First-principles data

C12H26Cl4N2O2Pt (P-1, triclinic) | r2SCAN+rVV10 | mean electron mass: 2.40 electron masses
aluminum nitride AlN (R3m, rhombohedral) | r2SCAN meta-GGA | mean electron mass: 0.48 electron masses
Rb2NaBAs2 (C2/m, monoclinic) | r2SCAN+rVV10 | mean electron mass: 0.60 electron masses
lithium nitride LiN3 (C2/m, monoclinic) | r2SCAN meta-GGA | mean electron mass: 1.40 electron masses
VO(H2PO2)2·H2O (C2/c, monoclinic) | r2SCAN+U+rVV10 | mean electron mass: 14.00 electron masses
thallium protactinium niobium oxide Tl4Pa3NbO12 (Im-3m, cubic) | r2SCAN meta-GGA | mean electron mass: 2.90 electron masses
rubidium sodium iodide Rb2NaI3 (Immm, orthorhombic) | r2SCAN+rVV10 | mean electron mass: 0.34 electron masses
strontium manganese oxide Sr16Mn8O29 (P1, triclinic) | r2SCAN+U | mean electron mass: 2.50 electron masses
calcium zinc tin oxide CaZnSnO4 (Imma, orthorhombic) | r2SCAN meta-GGA | mean electron mass: 0.34 electron masses
cesium cadmium nickel fluoride Cs2CdNiF6 (Fm-3m, cubic) | r2SCAN+U | mean electron mass: 0.56 electron masses
mercury neptunium bromide HgNp2Br8 (C2/m, monoclinic) | r2SCAN+rVV10 | mean electron mass: 8.90 electron masses
Pb7Br2F12 (P-6, hexagonal) | r2SCAN meta-GGA | mean electron mass: 1.50 electron masses
Li8SiO6 (P63cm, hexagonal) | r2SCAN meta-GGA | mean electron mass: 0.66 electron masses
C16H8Br2N2 (Cc, monoclinic) | r2SCAN+rVV10 | mean electron mass: 20.00 electron masses
platinum oxide PtO2 (R-3m, rhombohedral) | r2SCAN+rVV10 | mean electron mass: 0.96 electron masses
SrAl12O19 (P63mc) | r2SCAN meta-GGA | mean electron mass: 0.46 electron masses
NaCu6InO8 (Pm-3) | r2SCAN meta-GGA | mean electron mass: 1.70 electron masses
potassium thallium indium iodide KTlIn2I4 (P2/m, monoclinic) | r2SCAN+rVV10 | mean electron mass: 0.33 electron masses
InS (R3m) | r2SCAN meta-GGA | mean electron mass: 0.36 electron masses [experiment: InS (orthorhombic, Pnnm): electron mass = 0.4 m_e]
LaPrCu2O2S2 (P4mm, tetragonal) | r2SCAN meta-GGA | mean electron mass: 0.62 electron masses
tetragonal Rb2KInF6 | r2SCAN meta-GGA | mean electron mass: 0.58 electron masses
C10H8N6Se2Zn (Cmce, orthorhombic) | r2SCAN+rVV10 | mean electron mass: 2.00 electron masses
rubidium protactinium plutonium selenide Rb2PaPu2Se6 (C2/m, monoclinic) | r2SCAN+rVV10 | mean electron mass: 24.00 electron masses
BaSeS (Cmcm, orthorhombic) | r2SCAN+rVV10 | mean electron mass: 0.73 electron masses
strontium yttrium gallium sulfide Sr2YGaS5 (Cmc21, orthorhombic) | r2SCAN meta-GGA | mean electron mass: 0.37 electron masses
lithium thallium silver chloride Li2TlAgCl6 (R3, rhombohedral) | r2SCAN meta-GGA | mean electron mass: 0.72 electron masses
Tl2ReCl2F4 (C2/m) | r2SCAN+rVV10 | mean electron mass: 8.30 electron masses
rubidium potassium iron oxide Rb4K2Fe2O5 (C2/m, monoclinic) | r2SCAN+U | mean electron mass: 0.56 electron masses
Cd2Br3Cl (Pm, monoclinic) | r2SCAN+rVV10 | mean electron mass: 0.32 electron masses
orthorhombic ZnSb | r2SCAN+rVV10 | mean electron mass: 0.07 electron masses [experiment: electron mass = 0.15 m_e (density-of-states)]
LiLa(CO3)2 (C2/c) | r2SCAN meta-GGA | mean electron mass: 18.00 electron masses
lithium cobalt nitride LiCoN (Pnma, orthorhombic) | r2SCAN meta-GGA | mean electron mass: 1.20 electron masses